Calculated properties

Formula & System & Theory & Remark & Result \\
\hline
gas-phase ion-pair formation e⁻ + ZrF(NMe2) → ZrF⁻ + NMe2⁺ (rearranged) + e⁻ & - & r2SCAN-D4//ωB97X-D3(BJ) & not checked against measurements; a ground state's spin is unsure & reaction threshold energy from thermochemistry at 0 K 8.99 eV \\
amorphous SiO$_{2}$ with a surface OH density of 4.1 nm⁻² & reaction O-H* + O-BF2* → (O)2BF* + HF (later ligand exchange; following O-H* + BF3 → O-BF2* + HF; the grafted B is bonded to one O and one OH of the surface), computational cell spanning 1.45 nm^2 & transition-state theory on HSE06-D3(BJ)//r2SCAN+rVV10 & r2SCAN+rVV10 missed its lab check on barriers; one patch of a glass that a learned potential made & log₁₀ k at 100 °C (barrier crossing, k in s⁻¹) -1.4; log₁₀ k at 200 °C (barrier crossing, k in s⁻¹) 1.5; log₁₀ k at 300 °C (barrier crossing, k in s⁻¹) 3.3; log₁₀ k at 400 °C (barrier crossing, k in s⁻¹) 4.7 \\
reaction Ti(N(CH3)2)2Cl* → Ti(N(CH3)2)Cl* + N(CH3)2* on Si/Ti-terminated C54-TiSi2(131) (axes a < b < c) & - & r2SCAN+rVV10//rev-vdW-DF2 & the same calculation in rev-vdW-DF2 missed its lab check & transition-state energy relative to the adsorbed reactant 1.26 eV \\
gaseous AlCl2(OH) & name: dichloro(hydroxo)aluminium & binary-encounter-Bethe (BEB) theory on G0W0 levels//ωB97X-D3(BJ) & not checked against measurements & total electron-impact ionization cross section at 15 eV 1.11 Å²; total electron-impact ionization cross section at 20 eV 3.75 Å²; total electron-impact ionization cross section at 30 eV 7.35 Å²; total electron-impact ionization cross section at 50 eV 10.3 Å²; total electron-impact ionization cross section at 70 eV 10.9 Å²; total electron-impact ionization cross section at 100 eV 10.6 Å² \\